Cu5CoSn2 intermetallic [#25], at p = 10 GPa / r2SCAN meta-GGA / mean atomic volume 12.8 A^3/atom